DFT results

Q: What does HSE give for orthorhombic ScNiCu (Cmcm)?
A: The density of states within about 0.2 eV of the Fermi energy is 0.479 states/eV per atom.

Q: What does SCAN+rVV10 give for the (110) surface of IrCoPtAl (P4mm) (3.9 Å film)?
A: The density of states within about 0.2 eV of the Fermi energy is 0.823 states/eV per atom and the maximum site-projected spin moment is 2.036 Bohr magnetons.

Q: What does optB88-vdW give for monoclinic Au<sub>3</sub>In<sub>2</sub>Bi<sub>2</sub> (C2/m)?
A: The density of states within about 0.2 eV of the Fermi energy is 0.385 states/eV per atom.

Q: What does LDA give for trigonal VSn<sub>2</sub>Se<sub>6</sub> (P-31m) (remark: doubtful: the cells may differ in a second way, such as a distortion that only some of them made, so their differences needn't come from the stated change)?
A: The density of states within about 0.2 eV of the Fermi energy is 0.480 states/eV per atom.

Q: What does HSE give for the monoclinic RuCo<sub>2</sub>Ni<sub>2</sub>(100) surface (C2/m) (3.6-Å-thick slab)?
A: The density of states within about 0.2 eV of the Fermi energy is 0.403 states/eV per atom, the electron spin polarization in an energy window around E<sub>F</sub> is -30.86 % and the maximum site-projected spin moment is 2.141 Bohr magnetons.

Q: What does GGA-PBEsol give for a thin (110)-oriented layer of Pt<sub>8</sub>Pd (approximately 12 Å thick, {100} in cubic notation)?
A: The density of states within about 0.2 eV of the Fermi energy is 1.841 states/eV per atom.

Task: estimate the PBEsol+SOC result for the monoclinic CoCu<sub>2</sub>Al<sub>4</sub>(010) surface (Cm) (4.1-Å-thick slab).
Answer: density of states within about 0.2 eV of the Fermi energy 0.542 states/eV per atom, maximum site-projected spin moment 1.368 Bohr magnetons and maximum magnitude of the site-projected orbital moment 0.053 Bohr magnetons

Task: estimate the HSE result for the orthorhombic MnRhP(001) surface (Pnma) (7.0-Å-thick slab).
Answer: density of states within about 0.2 eV of the Fermi energy 0.296 states/eV per atom, electron spin polarization in an energy window around E<sub>F</sub> 0.26 % and maximum site-projected spin moment 4.038 Bohr magnetons

Task: estimate the GGA-PBEsol result for the monoclinic V<sub>2</sub>Pd<sub>5</sub>(100) surface (C2/c) (12.1-Å-thick slab).
Answer: density of states within about 0.2 eV of the Fermi energy 1.040 states/eV per atom, electron spin polarization in an energy window around E<sub>F</sub> 22.36 % and maximum site-projected spin moment 1.106 Bohr magnetons

Q: What does r²SCAN give for the orthorhombic Cr<sub>3</sub>C(001) surface (Pnma) (4.5-Å-thick slab)?
A: The density of states within about 0.2 eV of the Fermi energy is 0.678 states/eV per atom.

Q: What does LDA give for the (10-11) surface of Co (P6/mmm) (9.8 Å film)?
A: The density of states within about 0.2 eV of the Fermi energy is 1.128 states/eV per atom, the electron spin polarization in an energy window around E<sub>F</sub> is -70.45 % and the maximum site-projected spin moment is 1.790 Bohr magnetons.

Task: estimate the SCAN+rVV10 result for the tetragonal MgRh<sub>2</sub>Al(110) surface (P4/mmm) (10.6-Å-thick slab).
Answer: density of states within about 0.2 eV of the Fermi energy 0.365 states/eV per atom